DFT results

Stillinger-Weber (force field) run on Hg3ZnSe4 (space group I-42m) finished: average volume per atom = 27 Å³/atom
PBEsol run on NbTi3CN3 (space group P3m1) finished: theoretical electronic band gap = 0.0 eV
r²SCAN+rVV10 run on Zr3CuAu5Al3 (space group Imm2) finished: N(E) within ~0.4 eV of E_F = 0.282 states/eV per atom
LDA run on ZnGeN2 (space group I-42d) finished: enthalpy of formation = -0.6 eV atom⁻¹
PBEsol+D3(BJ) run on Au2SnS3 (space group Cc) finished: theoretical electronic band gap = 0.3 eV
PBEsol run on InAl3P3Sb (space group P3m1) finished: average volume per atom = 24 Å³/atom
PBEsol run on NaIn2GaF6 (space group Fm-3m) finished: CBM effective mass = 0.46 m_0
r2SCAN run on RbKZnSn (space group P21/m), +1.2% biaxial strain in the (001) plane finished: elastic strain energy = 0.442 meV per atom, mean biaxial stress (tension positive) = 0.154 GPa
MS2 run on InAl2N3 (space group P3m1), at p = 3 GPa finished: theoretical minimum direct energy gap = 1.305 eV
r2SCAN run on HfZr2MoN4 (space group Pmmm) (remark: doubtful: it includes the strain energy of another functional's geometry) finished: enthalpy of formation = -1.6 eV atom⁻¹
r²SCAN+rVV10+SOC run on Au3Cd (space group Pm-3m) finished: enthalpy of formation = -0.1 eV atom⁻¹
r2SCAN run on KHgInBr6 (space group P312) finished: average volume per atom = 35 Å³/atom
r²SCAN+rVV10 run on TiAuB (space group P-3m1) finished: N(E) within ~0.2 eV of E_F = 0.386 states/eV per atom
LDA run on Y3Te2Se (space group P-3m1) finished: softest optical mode frequency at q = 0 (negative if unstable) = 92.41 cm^-1
PBEsol run on Ti3V3C5N (space group P4/mmm) finished: average volume per atom = 9 Å³/atom
PBEsol run on AlGa3N2PAs (space group Cm) finished: enthalpy of formation = -0.3 eV atom⁻¹